Computed values

formula  case  method  remark  result
amorphous SiO2 with 4.1 OH/nm²  reaction Ru(tmm)(CO)3 → Ru(tmm)(CO)2* + CO (Ru(tmm)(CO)3 = tricarbonyl(trimethylenemethane)ruthenium) at a full inhibitor layer of (dimethylamino)dimethyl(octyl)silane (bound by SiMe2(nOct)(NMe2) + H* → SiC10H23* + C2H7N; 2.8 per nm²), less one molecule per cell,, 1.45 nm² of surface per supercell  ωB97M-V//r2SCAN+rVV10  not checked against measurements; one patch of a glass that a learned potential made; the reference layer relaxed to a lower form; the slab has a lower form  adsorbed-product state energy with respect to the isolated reactants 0.55 eV
clean Co(0001) surface  reaction MoCl5 → MoCl5* (between the inhibitors) at a full inhibitor layer of butanal (bound by butanal → C4H7O* + ½ H2; 6.1 per nm²), less one molecule per cell,, 1.47 nm² of surface per supercell  r2SCAN+rVV10  not checked against measurements; the inhibitors move aside, over an unknown barrier; the reference layer relaxed to a lower form  adsorbed-product state energy with respect to the isolated reactants -2.10 eV
aminated monoclinic HfO2(001), with 3.8 bridging NH2 and 3.8 bridging OH per nm²  reaction O-H* + Hf(NMe2)4 → O-Hf(NMe2)3* + HNMe2 (Hf(NMe2)4 = tetrakis(dimethylamido)hafnium), 1.06 nm² cell  optB88-vdW//r2SCAN+rVV10  not checked against measurements; the slab has a lower form  adsorbed-product state energy with respect to the isolated reactants -1.44 eV; ΔE_rxn (separated reactants → separated products) -1.25 eV; reaction energy including product desorption, relative to the separated reactants, with the surface annealed -1.86 eV; ΔE_des (gaseous product) 0.19 eV
clean W(110) surface  reaction CHO2* + H2 → HCOOH + H* at a full inhibitor layer of HCOOH (bound by HCOOH → CHO2* + ½ H2; 7.4 per nm²), 1.48 nm² of surface per supercell  RPBE//r2SCAN+rVV10  r2SCAN+rVV10 missed its lab check on layers' densities and losses  adsorbed-product state energy with respect to the isolated reactants 0.87 eV; ΔE_rxn (separated reactants → separated products) 0.71 eV; ΔE_des (gaseous product) -0.16 eV
OH-terminated hexagonal La2O3(0001) at a coverage of 10.0 OH nm⁻²  reaction [C4H9S]* + MoO2Cl2 → Cl* + [C4H9S]MoO2Cl at a full inhibitor layer of butanethiol (bound by BuSH + OH* → C4H9S* + H2O; 5.8 per nm²), 1.20 nm² of surface per supercell  HSE06-D3(BJ)//r2SCAN+rVV10  not checked against measurements; other bonds change too; the slab has a lower form; the surface has many forms, and lower ones may exist  ΔE_rxn (separated reactants → separated products) -0.14 eV
TiN (100), bare  reaction 2 C8H17S* → C16H34S* + S* at a full inhibitor layer of 1-octanethiol (bound by OctSH → C8H17S* + ½ H2; 5.6 per nm²), 1.78 nm² of surface per supercell  r2SCAN+rVV10  this method missed its lab check on layers' densities and losses; other bonds change too; the products may lie far above their lowest places  reaction energy excluding product desorption 0.89 eV
clean Cu(111) surface  reaction Ru(EtCp)2 → C14H17Ru* + H* (by C-H scission; Ru(EtCp)2 = bis(ethylcyclopentadienyl)ruthenium) at a full inhibitor layer of butylsilane (bound by SiH3(nBu) → SiC4H11* + ½ H2; 6.1 per nm²), less one molecule per cell,, 1.48 nm² of surface per supercell  rev-vdW-DF2//r2SCAN+rVV10  not checked against measurements; a product has no bond to the surface, and might desorb  adsorbed-product state energy with respect to the isolated reactants 1.40 eV
clean (010) surface of orthorhombic NiSi (Pnma, b < a and b < c)  reaction Hf(NMe2)4 → C8H23HfN4* + H* (by C-H scission; Hf(NMe2)4 = tetrakis(dimethylamido)hafnium) at a full inhibitor layer of aniline (bound by aniline → C6H6N* + H*; 2.7 per nm²), less one molecule per cell,, 1.13 nm² of surface per supercell  rev-vdW-DF2//r2SCAN+rVV10  not checked against measurements; the slab has a lower form  adsorbed-product state energy with respect to the isolated reactants -0.09 eV
Cu2O(100) with bridging OH at an areal density of 5.6/nm², standing in for copper's native oxide  reaction Si(nPr)(OMe)3 → Si(nPr)(OMe)2* + OMe* (with one of the surface's OH pulled off it and onto the Si in the product's settled form, so that the unit has no bond to the surface; Si(nPr)(OMe)3 = trimethoxy(propyl)silane), 1.43 nm² of surface per supercell  HSE06-D3(BJ)//r2SCAN+rVV10  not checked against measurements; a product has no bond to the surface, and might desorb  reaction energy with the products still adsorbed and the surface annealed, referenced to the separated reactants -1.29 eV
Ru(0001) surface covered by a quarter monolayer of oxygen on hcp sites in a (2×2) pattern  reaction Ru(tmm)(CO)3 → Ru(tmm)(CO)2* + CO* (Ru(tmm)(CO)3 = tricarbonyl(trimethylenemethane)ruthenium) at a full inhibitor layer of (dimethylamino)trimethylsilane (bound by SiMe3(NMe2) → SiC3H9* + C2H6N*; 1.1 per nm²), 1.76 nm² of surface per supercell  rev-vdW-DF2//r2SCAN+rVV10  not checked against measurements; the inhibitors move aside, over an unknown barrier  adsorbed-product state energy with respect to the isolated reactants -1.56 eV
bare (001) face of TiSi2 in the C54 structure (Strukturbericht notation)  reaction C6H9* + H2 → hexyne + H* at a full inhibitor layer of 3-hexyne (bound by hexyne → C6H9* + H*; 2.6 per nm²), 1.57 nm² of surface per supercell  rev-vdW-DF2//r2SCAN+rVV10  r2SCAN+rVV10 missed its lab check on layers' densities and losses; other bonds change too; the slab has a lower form  adsorbed-product state energy with respect to the isolated reactants -0.29 eV; ΔE_rxn (separated reactants → separated products) 1.70 eV; ΔE_des (gaseous product) 2.00 eV
hydroxylated rutile SnO2(110) with terminal and bridging OH at 4.7 and 4.7 per nm² respectively  reaction O-H* + HfCp(NMe2)3 → O-Hf(NMe2)3* + CpH (with further changes of bonds; HfCp(NMe2)3 = (cyclopentadienyl)tris(dimethylamido)hafnium), 1.29 nm² of surface per supercell  optB88-vdW//r2SCAN+rVV10  not checked against measurements; sensitive to the slab's thickness; the gaseous product is hardly bound there  adsorbed-product state energy with respect to the isolated reactants -0.21 eV
Si0.5Ge0.5(100) with Si-OH and Ge-H on every dimer, zigzagging between the two sides of the row  reaction HfCl4 → HfCl3* + Cl* (opening one of the surface's Si-Si bonds), 1.22 nm² of surface per supercell  optB88-vdW//r2SCAN+rVV10  not checked against measurements; one random arrangement of the alloy  adsorbed-product state energy with respect to the isolated reactants 1.22 eV
a-MoO3 surface (4.1 OH nm⁻²) representing the native oxide of molybdenum  reaction O-H* + MoO2Cl2 → O-MoO2Cl* + HCl at a full inhibitor layer of pyridine (bound by pyridine → C5H4N* + H*; 2.0 per nm²), less one molecule per cell,, 1.46 nm² of surface per supercell  r2SCAN+rVV10  not checked against measurements; one patch of a glass that a learned potential made  ΔE_rxn (separated reactants → separated products) -0.61 eV
bare Ge(100), with buckled dimers (p(2×2))  reaction Si3H8 → SiH2(SiH3)* + SiH3*, 1.28 nm² cell  optB88-vdW//r2SCAN+rVV10  not checked against measurements  adsorbed-product state energy with respect to the isolated reactants -1.84 eV
hydroxylated (0001) surface of wurtzite ZnO with 5.6 bridging OH groups per nm²  reaction O-[C3H9Si]* + MoO2Cl2 → O-MoOCl2(O[C3H9Si])* at a full inhibitor layer of (dimethylamino)trimethylsilane (bound by SiMe3(NMe2) + H* → SiC3H9* + C2H7N; 2.8 per nm²), 1.44 nm² of surface per supercell  HSE06-D3(BJ)//r2SCAN+rVV10  not checked against measurements; other bonds change too; the polar slab has an unscreened field  adsorbed-product state energy with respect to the isolated reactants -1.53 eV